DFT (PBEsol) gives a Cl_{Te} center in PtSTe (P3m1) (1 of 9 replaced) a DOS near EF (about ±0.4 eV) of 0.313 states/eV per atom.
DFT (LDA) predicts that MoP (P3m1) has a DOS near EF (about ±0.4 eV) of 0.378 states/eV per atom.